Computed values

Compound, Symmetry, System, experiment, Method, Remark, Result
CsKCAs2, "Cm, No. 8", (1+1) SL, -, HSE06 hybrid DFT, -, avg. NN distance (K) 3.057 Å; avg. NN distance (Cs) 3.349 Å
PdPtGe, "P63mc, No. 186", -, -, DFT (PBEsol), -, heat of formation -0.5 eV per atom
HfZrN2, "P63/mmc, No. 194", -, -, r2SCAN-L, -, density of states N(E) averaged over approximately EF ± 0.4 eV 0.112 states/eV per atom
tetragonal BaTiO3, P4mm, -, refractive index 2.49 (at 514 nm), HSE06 hybrid DFT, -, reflectance at 589 nm 14.38 %; optical constant n at 589 nm 2.222; absorption index k at 589 nm 0.000; optical constant n at 193 nm 1.867; absorption index k at 193 nm 1.573
Ba2Co3Rh3Pb4, "P6/mmm, No. 191", (1+1) SL, -, HSE06 hybrid DFT, doubtful, density of states N(E) averaged over approximately EF ± 0.4 eV 0.486 states/eV per atom; degree of spin polarisation around EF -9.78 %; maximum atom-resolved spin moment 2.071 μB
NbMoWAl, "P4/mmm, No. 123", (2+2) SL, -, mBEEF, doubtful: it includes the strain energy of another functional's geometry, heat of formation 0.0 eV per atom
TaNbAu8Ag2, "P4/mmm, No. 123", (1+1) SL, -, r2SCAN meta-GGA, -, density 16.36 g/cm^3
TiCo2AsP, "P3m1, No. 156", (1+1) SL, -, DFT (PBEsol), -, V/N 13 A^3/atom
Co4Pt2Cu3Ni3, "Pmm2, No. 25", (1+1) SL, -, r2SCAN meta-GGA, -, density of states N(E) averaged over approximately EF ± 0.4 eV 0.896 states/eV per atom; degree of spin polarisation around EF -66.13 %; maximum atom-resolved spin moment 2.007 μB
Tl2Ag2SeS, "P4mm, No. 99", (1+1) SL, -, PET-OMat-S (machine-learned potential), -, arithmetic mean of the Voigt and Reuss shear moduli 5.06 GPa; E_Hill 14.17 GPa; largest normal-mode wavenumber at the simulation cell's Brillouin-zone center 185.2 1/cm; Poisson's ratio (Hill) 0.400
WCr2, Fd-3m, -, -, DFT (PBEsol), -, density of states N(E) averaged over approximately EF ± 0.4 eV 1.311 states/eV per atom
GdInO3, P3m1, 1 + 1 superlattice, -, DSH, -, net magnetization 1.4 μ_B/atom